Simulation summary

When the (114) surface of ZrNi2Al5 [I4/mmm] (ending in 2 Al over Ni) is calculated with r²SCAN, the surface energy is 1.8 J/m2.
We ran r²SCAN on a dilute Ni solute in stannite Cu2HgSnSe4 [I-42m] (remark: it replaces Hg) and found that its heat of solution at saturation is 0.44 eV, its change of volume is -18.3 Å³ per solute atom and its solute moment is 1.2 μB.
When the (01-15) Ge2Se3 surface [R-3m, No. 166] (Se-terminated, with Ge2Se beneath) is calculated with r2SCAN+rVV10, the tensile surface stress averaged over directions is 1.0 N/m.
We ran r2SCAN with HSE06 band edges on P_Si in SrSi7N10 [Pc, No. 7] (2a site, fractional coordinates 0.65, 0.38, 0.28, growth limit where the defect forms most readily) (remark: further charges may be stable) and found that its formation energy with Fermi level in mid gap is 0.99 eV.
We ran r²SCAN on the (100) Nb3SiC surface [Cmcm, No. 63] (Nb3SiC-terminated, with Nb3SiC beneath) and found that its outer atoms move out from slab middle (Nb) is -0.13 Å, its outer atoms move out from slab middle (Si) is 0.17 Å and its outer atoms move out from slab middle (C) is -0.17 Å.
When Cd_Ag in CdAg2GeS4 [Pmn21, No. 31] (at the allowed chemical potentials that minimize its formation energy) is calculated with r2SCAN with HSE06 band edges (remark: further charges may be stable), the formation energy with Fermi level in mid gap is 0.12 eV.
We ran r2SCAN with HSE06 band edges on Sn_Na in NASICON-type NaSn2P3O12 [R-3c, No. 167] (remark: further charges may be stable) and found that its emission width at 300 K (electron capture at charge +2) is 0.75 eV.
When V_Ti in sphene (TiCaSiO5) [C2/c, No. 15] is calculated with r2SCAN with HSE06 band edges, the unpaired electrons (charge +4) is 0.00, the unpaired electrons (charge +3) is 1, the unpaired electrons (charge +2) is 0.00, the unpaired electrons (charge +1) is 1, the unpaired electrons (charge 0) is 2 and the unpaired electrons (charge -1) is 1.
When V_Zn in ZnMg3O4 [Pmmm, No. 47] is calculated with r2SCAN with HSE06 band edges (remark: further charges may be stable), the transition level above valence band (-1/-2) is 1.27 eV and the transition level below conduction band (-1/-2) is 3.60 eV.
When the (100) surface of InGa7O12 [P-1] (ending in O over Ga, O and Ga) is calculated with r²SCAN, the surface energy is 1.5 J/m2.
When the (100) surface of thiospinel CuTi2S4 [Fd-3m] (ending in half a plane of Cu over Ti2S4) is calculated with r²SCAN, the work function is 4.9 eV.
When Al_Hg in defect chalcopyrite Al2HgSe4 is calculated with DD-RSH-CAM (remark: further charges may be stable), the transition level above valence band (+1/0) is 2.88 eV and the transition level below conduction band (+1/0) is 0.02 eV.